Calculated properties

Rh3Sb (P63/mmc)
functional: DFT-PBEsol
minimum optical phonon frequency ω_min at the Γ point (imaginary modes negative): -61.23 1/cm

LiTi2IO6 (R3)
functional: DFT-HSE06
calculated direct band gap: 1.475 eV

Mg2SrAs2 (I4/mmm, tetragonal)
functional: PET-MAD-S 1.6 (machine-learned potential)
formation energy per atom: -1.04 eV atom⁻¹

W2Ta2O11 (R-3m, rhombohedral)
functional: rVV10
G_Hill: 25.55 GPa
Hill Young's modulus EH: 66.32 GPa
elastic stiffness coefficient c11: 151.8 GPa
elastic stiffness coefficient c12: 76.96 GPa
elastic stiffness coefficient c13: 32.17 GPa

h-BN (P63/mmc), at 2 GPa
functional: DD-RSH-CAM
calculated band gap: 6.48 eV
measured: BN (hexagonal, P63/mmc) at ambient pressure: band gap = 6.4 eV (approximate)

CaScLi2Ga2 (P-3m1)
functional: DFT-r2SCAN
minimum optical phonon frequency ω_min at the Γ point (imaginary modes negative): 92.36 1/cm

ZnMoPt6 (P4/mmm)
functional: DFT-PBEsol
cell volume per atom: 14.8 A^3/atom

ordered Hf0.25Zr0.75O2 (P1, triclinic)
functional: DFT-HSE06
remark: doubtful: it includes the strain energy of another functional's geometry
mixing enthalpy with respect to Pca21 HfO2 and Pca21 ZrO2: 0.357 meV/atom

Al7Ru (Cmmm, orthorhombic)
functional: PET-OMAD-S (machine-learned potential)
G_Hill: 42.29 GPa
Hill Young's modulus EH: 112.3 GPa
ν (Hill average): 0.328
polycrystalline longitudinal sound velocity: 6.395 km s⁻¹
transverse wave speed cT in a polycrystalline solid: 3.235 km s⁻¹
θD from elastic constants: 438.9 K

ordered AlP0.6As0.4 (R3m, rhombohedral), +2.4% biaxial (0001) strain at constant perpendicular cell length
functional: GFN1-xTB (tight binding)
strain energy: 12.05 meV/atom
avg. in-plane stress (+ = tension): 3.514 GPa

GaNi2Pd (P4/mmm, tetragonal)
functional: DFT-PBEsol
minimum optical phonon frequency ω_min at the Γ point (imaginary modes negative): 125.9 1/cm

Cu2AuLa (R3m, rhombohedral)
functional: revTPSS
average DOS within approximately ±0.2 eV of the Fermi level: 0.623 states/eV per atom
average Fermi velocity: 4.393 10⁵ m/s

PbZnCu2Te4 (I-42m, tetragonal)
functional: DFT (LDA)
remark: doubtful: it includes the strain energy of another functional's geometry
formation energy per atom: -0.10 eV atom⁻¹

Ta5NbIr2Ni4 (I4/mmm)
functional: DFT-r2SCAN
cell volume per atom: 14.7 A^3/atom

Co2LuGe2 (I4/mmm, tetragonal)
functional: MACE-MPA-0 (machine-learned potential)
remark: without LO-TO splitting
maximum zone-center phonon frequency (no LO-TO splitting): 269 1/cm

RuHfI4Br2 (C2/m, monoclinic)
functional: HSE06+D3
calculated band gap: 2.55 eV